[r²SCAN] Ba5Hf2W2O15 (space group P-3m1): V/N = 14.3 A^3/atom